At the r²SCAN ΔSCF on r²SCAN+rVV10 geometries level, a surface Co atom (bonded to 9 Co, and to C and O of the adsorbate; level with the adsorbate-free surface's top heavy atom; one of 2 alike) beside intact adsorbed CoCp(CO)2 on pristine cobalt (0001) substrate (coverage 1.19 per nm²) (remark: its lab check passed, but had no case like this; its calibration, in a metal, may not carry over; about the mean of a spin-split line) shows a Co 2p3/2 core-level binding energy relative to EF (calibrated against one experimental peak) of 778.40 eV.

At the rev-vdW-DF2 level, an ordered monolayer of the phosphonic acid C6H7O3P (R-PO(OH)2 → RPO3H* + ½ H2, R = phenyl) on pristine (111) facet of Ir (5.24 molecules per nm², 2 per cell) (remark: this kind of calculation missed its lab check; such changes were mostly too negative) shows a work function shift ΔΦ on coating of -3.18 eV.

According to HSE06+D3(BJ)//r²SCAN+rVV10, a 4-atom Sn cluster on a single sheet of h-BN (lowest form found, unreacted with the surface) (remark: the same calculation in r2SCAN+rVV10 missed its lab check) has an energy per atom to break the cluster up completely into isolated adatoms on the surface of 1.92 eV, an Eb = (E_slab + n E_atom − E_cluster/slab)/n of 2.51 eV and an E_2 + E_2 − EN (adsorbed clusters, N the total number of atoms) of 3.93 eV.

According to HSE06//r²SCAN+rVV10, the removal of one surface atom as SiH4(g) on initially adsorbate-free p(2×2) buckled-dimer Si₀.₅Ge₀.₅(100), bearing 9.8 adsorbed H atoms per nm² (1.23 nm² cell) (remark: not checked against measurements; a rebuilt layer, which a real surface needn't reach; an upper bound; one random arrangement of the alloy) has an E_removal (easiest site found, any ligands from the surface) of 3.18 eV.

According to r2SCAN meta-GGA, P63mc AlN containing 1.3×10²¹ cm⁻³ of Te_N substitutional defects (2.78% of N sites) (periodic array of neutral dopants, at the undoped r2SCAN lattice, site symmetry m, no spin-orbit coupling) (remark: not checked against measurements) has a supercell magnetic moment per dopant atom of 1 μB, a Te magnetic moment of 0.00 μB and a moment carried by the atoms neighbouring tellurium of 0.14 μB.

At the r2SCAN meta-GGA level, a Ga atom (bonded to 5 O; 3.79 Å from the defect) at two interstitial H from a split H2 (charge 0; as one H on metal and a hydroxyl; the metals nearest to either H are Zn at 1.6 Å, Ga at 2.4 Å, Zn at 2.5 Å, Ga at 2.6 Å and Zn at 2.7 Å) in reduced-density amorphous InGaZnO₄ (ρ = 5.53 g cm⁻³) (remark: such values missed their lab check; a learned potential made the glass) shows a ⁷¹Ga quadrupolar coupling constant C_Q of 21.2 MHz and an asymmetry parameter η of the electric field gradient tensor of 0.67.

At the LC-ωPBE-D3(BJ)/SMD//B3LYP-D4 level, Si-C bond rupture in the SiF₃-CH₂F model cluster by OH⁻(aq), representing a pristine or plasma-processed low-k film (3 further explicit waters, etchant at 1 mol/L, associative path) (remark: this method missed its lab check; the change with temperature is unreliable) shows a log10 of the reaction rate per bond in 1/s from the Eyring equation at 80 °C with 1 M etchant of -7.6.

At the HSE06 hybrid DFT level, a single Ge vacancy in the near-interface region of GeO₂ on (001)-oriented Ge (3.5 Å into the Ge from interface 1, at a site bonded to 4 Ge) (remark: one site in one model; not converged with the cell's size; this method missed its lab check) shows a spacing of the (q/q−1) and (q+1/q) charge transition levels, U_eff = ε(q/q−1) − ε(q+1/q), at q = -3 of 0.23 eV.

At the r2SCAN meta-GGA level, C_O + H near the interface of amorphous HfO₂ on amorphous In₃GaZn₂O₈ (0.5 Å into the amorphous In3GaZn2O8 from interface 1) (remark: one site in one model; the defect moves or rebonds away from this site; the passivant doesn't stay bonded at the defect; not checked against measurements) shows an E_bind (> 0 if bound) relative to interstitial H 6.3 Å into amorphous In₃GaZn₂O₈, EF at VBM (a-In₃GaZn₂O₈) of -0.51 eV, a hydrogen binding energy with respect to interstitial H 6.3 Å into amorphous In₃GaZn₂O₈ (positive = bound), Fermi level in the middle of the amorphous In₃GaZn₂O₈ band gap of -0.51 eV and a H dissociation energy to interstitial H 6.3 Å into a-In₃GaZn₂O₈, EF at the CBM of a-In₃GaZn₂O₈ of -0.51 eV.

At the HSE06 on r²SCAN geometries level, an O atom (bonded to 3 Ga; 2.44 Å from the defect) at an O vacancy holding one H (charge -1; as H on metal; the missing O was bonded to 1 Ga and 3 Zn; nearest metals Ga at 1.6 Å, Zn at 1.8 Å, Zn at 2.1 Å, Zn at 2.7 Å and Ga at 3.2 Å) in non-crystalline Ga-Zn oxide of metal composition Ga:Zn = 1:5 (remark: such values missed their lab check; a learned potential made the glass; metals trap two of the electrons, and in HSE06 such forms are almost never as stable as charge +1) shows a ¹⁷O NMR quadrupolar coupling parameter C_Q of 5.58 MHz.

At the harmonic transition-state theory on RPBE//rev-vdW-DF2 level, the surface reaction SiHCl₃* → SiCl₃* + H* over ZrSi₂(021), Si-terminated, axes c < a < b shows a log10(k_rev/s⁻¹) at 300 °C, per site at unit coverages of 0.8 and a log10 γ at 300 °C, γ = reaction probability per gas-surface collision of -10.0.

According to DFT-LDA, the AbbA CbA-stacked PtSSe/GaS heterobilayer with PtSSe on top (Se-Pt-S from the bottom) (sites lettered from the bottom, anions in capitals, strained to a common lattice) (remark: not checked against measurements) has a stacking energy relative to AbbA BaC of 3.89 meV per unit cell, a spacing of the atomic planes bounding the van der Waals gap of 2.953 Å, a Δφ (electrostatic potential in vacuum, above minus below) of -843.7 mV, an interlayer shear mode (SM) frequency for rigid layers of 17.0 cm^-1 and a rigid-layer breathing mode frequency of 24.1 cm^-1.

According to transition-state theory on RPBE with PBEsol's prefactor, a single adatom of Mg at a step of type A (square microfacet) on Pt(111) (remark: the same calculation in r2SCAN+rVV10 missed its lab check on barriers) has a step-edge diffusion hop rate per path along the lower side of the step at 25 °C of 440000 s⁻¹, a step-edge diffusion hop rate per path along the lower side of the step at 100 °C of 1.2e+07 s⁻¹, a step-edge diffusion hop rate per path along the lower side of the step at 250 °C of 5.2e+08 s⁻¹ and a step-edge diffusion hop rate per path along the lower side of the step at 400 °C of 4.2e+09 s⁻¹.

At the r²SCAN+rVV10 level, a reconstruction of the clean β-phase Si₃N₄ (0001) face, after HF adsorption (2.7 molecules nm⁻²) (1.50 nm² cell) (remark: a rebuilt layer, which a real surface needn't reach) shows a mean Bader charge of added H bonded to 1 N of 0.42 e and an average H-N distance for added H with 1 bonded N neighbors of 1.011 Å.

At the r2SCAN meta-GGA level, an O atom (bonded to 3 Ga; 3.97 Å from the defect) at an O vacancy with one H 2.6 Å away (charge -1; as H on metal; the missing O was bonded to 4 Zn; the metals nearest to the vacant site are Zn at 1.5 Å, Zn at 1.6 Å, Zn at 1.8 Å, Zn at 2.1 Å and Zn at 3.5 Å) in non-crystalline Ga-Zn oxide of metal composition Ga:Zn = 1:2 (remark: such values missed their lab check; a learned potential made the glass; metals trap two of the electrons, and in HSE06 such forms are almost never as stable as charge +1) shows a ¹⁷O NMR quadrupolar coupling parameter C_Q of 4.88 MHz and an asymmetry parameter η of the electric field gradient tensor of 0.03.

According to LAK ΔSCF on r²SCAN geometries, a Ga atom (with a share of the trapped electrons; neighbours O at 1.84, 1.92 and 1.93 Å; nearest metal In at 2.75 Å; 1.98 Å from the defect) at an O vacancy (charge 0; the missing O was bonded to 1 In, 1 Ga and 1 Zn; nearest metals In at 1.8 Å, Ga at 2.0 Å, Zn at 2.2 Å, In at 3.3 Å and In at 3.5 Å) in a-In–Ga–Zn–O with cation ratio In:Ga:Zn = 2:3:1 (remark: not checked against measurements; a learned potential made the glass; includes a lasting rearrangement of the glass) has an EB(Ga 2p) − ⟨EB(Ga 2p, defect-free film)⟩ of -0.19 eV.

At the HSE06 (relaxed in HSE06) + transition-state theory with r²SCAN prefactors level, interstitial H in amorphous In-Ga-Sn-Zn oxide (In:Ga:Sn:Zn = 2:1:1:2) (145-atom sample no. 3) (remark: a learned potential made the glass; the activation energy is too high, to judge by measurements on In-Ga-Zn oxides) shows a log₁₀ Dq (cm² s⁻¹), q = +1, at 100 °C of -15.0, a log₁₀ Dq (cm² s⁻¹), q = +1, at 200 °C of -12.1, a log₁₀ Dq (cm² s⁻¹), q = +1, at 300 °C of -10.3 and a log₁₀ Dq (cm² s⁻¹), q = +1, at 400 °C of -9.0.

At the rev-vdW-DF2 level, the Sc_Ru defect 2.2 Å beneath the CsCl-type RuSi(110) surface with mixed Ru/Si termination (remark: this method missed its lab check on pure metals) shows a formation energy of substitutional Sc on the Ru site (referenced to the elemental solids) of 0.53 eV and a ΔE_seg (this site minus the equivalent site at 4.2 Å depth) of -0.67 eV.

At the r²SCAN with HSE06 band edges level, silver in an interstitial position (Agᵢ) in zircon (ZrSiO₄) (remark: a lower state may be missing; the carriers may be the host's own) shows an E_ZPL (electron capture, initial charge +2) of 4.99 eV, a reorganization energy for electron capture by the q = +2 defect of 1.11 eV, an avg. phonon energy (e⁻ capture at q = +2) of 74 meV, a classical electron capture barrier for charge state +2 of 3.39 eV and an emission linewidth at 300 K for electron capture by the +2 charge state of 0.71 eV.

At the HISS level, interstitial H near the interface of Hf0.5Zr0.5O2/SiO2 on Si(001) (1.3 Å into the amorphous SiO2 from interface 1, the upper (001) face of Si against SiO2, bonded to 1 Si at charge +1, bonded to 1 Si at charge -1, Fermi level at the VBM of Si, against H2 molecules) (remark: one site in one model; its rebonding leaves an atom further out short of a bond; not checked against measurements) shows a formation energy (q = 0) of 1.20 eV.

According to r²SCAN-D4//ωB97X-D3(BJ), the protolytic elimination of CH₄ from Ti(CH₃)Cl₃ + H₂O₂ to form Ti(OOH)Cl₃ in the gas phase (remark: the same calculation in ωB97M-V missed its lab check on activation energies) has an activation enthalpy ΔH‡ at 298 K for the singlet pathway from isolated reactants of 1.8 kJ mol⁻¹.

At the CCSD(T) with measured sublimation enthalpies and rev-vdW-DF2's formation energy of the solid level, the reaction 2 NiCp(NO)(g) + 3 Al(CH3)3(g) + 21/2 H2(g) → Ni2Al3(s) + 2 CpH(g) + 9 CH4(g) + 2 NH3(g) + 2 H2O(g) shows a ΔH_rxn(298 K) of -14.61 eV.

According to r2SCAN meta-GGA, an O atom (bonded to 3 In and 1 Zn; 2.91 Å from the defect) at an O vacancy (charge +2; the missing O was bonded to 3 In and 1 Zn; nearest metals Zn at 2.1 Å, In at 2.5 Å, In at 2.6 Å, In at 2.8 Å and Zn at 3.1 Å) in a-In–Ga–Zn–O with cation ratio In:Ga:Zn = 5:1:3 (remark: such values missed their lab check; a learned potential made the glass; includes a lasting rearrangement of the glass) has a ¹⁷O NMR quadrupolar coupling parameter C_Q of -3.22 MHz and an asymmetry parameter η of the electric field gradient tensor of 0.30.

At the r²SCAN molecular dynamics level, one impact of a neutral 25 eV Ar atom on hydroxylated monoclinic HfO2(-111), with 2.3 terminal OH, 2.3 bridging OH and 2.3 H2O per nm² (incident along the normal, aimed at a point 0.1 Å from the highest Hf atom, on a line that passes 1.78 Å from O 1.0 Å below the top and 0.10 Å from Hf 2.1 Å below the top, slab at 0 K) (remark: the total energy wasn't well conserved; one trajectory, not a mean) shows a kinetic energy of the atoms remaining in or on the target in the last MD frame (541 fs) of 4.77 eV, an increase in potential energy at the end of the 541 fs run of 4.31 eV and a total energy absorbed by the damping that represents the bulk at the final time of 541 fs of 6.44 eV.

According to r2SCAN meta-GGA, the silicon–calcium complex (SiY–CaY) in cubic Y₂O₃ (Ia3̄, #206) (in its lowest form at each charge) (remark: the supercell may bias an open shell's anisotropy; not checked against measurements) has a lowest principal value of the elastic dipole tensor for q = +1, EF = E_VBM (positive = expansive) of -10.8 eV, an elastic dipole tensor, middle principal component, q = +1, EF at VBM, positive if the defect expands the lattice of -8.6 eV and an elastic dipole tensor, max. principal value (q = +1, EF at VBM, > 0 for expansion) of -5.5 eV.

At the HSE06+D3(BJ) level, Cl replacing a dangling-bond O with a single Al back bond near the interface between amorphous Al₂O₃ and monolayer WSe₂ (1.2 Å into the amorphous Al2O3 from interface 2) (remark: one site in one model; the defect moves or rebonds away from this site; includes a wider rearrangement of the stack; not checked against measurements) shows a passivation reaction energy (negative if exothermic) exchanging atoms with Cl2 molecules and O2 molecules (Fermi level at mid-gap of monolayer WSe2) of 0.91 eV.

At the r²SCAN+rVV10 level, a C atom (in C5H2F6O2; bonded to 2 C and O) of reacted hexafluoroacetylacetone (enol) (turned into C5H3F6O3 (with OH from the slab, on Ge)) on OH- and H-passivated Ge(100)-2×1 (one of each per dimer, OH lining one side of the row and H the other) (coverage 0.78 per nm²) (remark: other products may be lower) shows a minimum C–C bond length of 1.33 Å, a d_max(C–C) of 1.50 Å, a r(C-O) of 1.35 Å and a height above the topmost non-hydrogen atom of the adsorbate-free surface of 2.0 Å.

At the HSE06 hybrid DFT level, the silicon–nitrogen complex (SiAl–NO) in alpha-Al₂O₃ (R3̄c, #167) (in its lowest form at each charge) (remark: not checked against measurements) shows an Ω_rel at q = 0 of -0.9 Å³, a dE_f/dε for biaxial strain in the (001) plane, tension positive, q = 0 of 22 meV/%, a strain derivative of the defect formation energy for uniaxial stress along [100] (tensile strain positive), charge state 0, minimum over defect orientations of -1 meV/% and a dE_f/dε for uniaxial stress ∥ [100] (ε > 0 in tension, q = 0, max. over orientations) of 21 meV/%.

According to r2SCAN meta-GGA, the (101̄1) surface of Zr (P6₃/mmc, #194) (17.3 Å slab, relaxed in the 1×1 cell, cut between atomic planes 2.06 Å apart, for the Zr atom 2.32 Å below the outermost atom) (remark: r2SCAN probably overstates the clean faces' magnetism) has an outward displacement from the ideal bulk position of 0.04 Å, a displacement parallel to the surface from the ideal bulk site of 0.02 Å, a closest Zr–Zr separation of 3.102 Å and an atomic magnetic moment of 0.01 μB.

According to PBE0-D3(BJ)//ωB97X-D3(BJ), the gas-phase dissociative ionization e⁻ + Sc(OH)(OEt)2 → Sc(OEt)2 + OH⁺ + 2 e⁻ (remark: not checked against measurements) has an Eth (thermochemical, 0 K) of 18.16 eV.

According to HSE06 on r²SCAN geometries, a Ga atom (with a share of the trapped electrons; neighbours O at 1.90, 1.90 and 1.91 Å; nearest metal In at 2.76 Å; 1.7 Å from the defect) at an O vacancy holding one H (charge -1; as H on metal; the missing O was bonded to 1 In and 2 Ga; nearest metals Ga at 1.7 Å, Ga at 1.9 Å, In at 1.9 Å, In at 3.2 Å and In at 3.3 Å) in amorphous In-Ga oxide (In:Ga = 2:1) (remark: such values missed their lab check; a learned potential made the glass; it may ionize in a larger cell; metals trap two of the electrons, and in HSE06 such forms are almost never as stable as charge +1) has a ⁷¹Ga quadrupolar coupling constant C_Q of 16.6 MHz and an asymmetry parameter η of the electric field gradient tensor of 0.74.

According to r2SCAN meta-GGA, the hydrogen–fluorine complex (Hᵢ–F_O) in HfZrO₄ (Pc, #7) (on the O site with 1 Hf + 2 Zr neighbours at a mean 2.11 Å, net spin 1 μB at charge +1 and 0 μB at charge 0, in a metastable form at charge 0) (remark: one charge is never the lowest (negative U)) has a generalised configuration coordinate offset ΔQ between the +1 and 0 charge states of 4.85 amu^½ Å and a largest atomic displacement between the +1 and 0 charge states of 0.52 Å.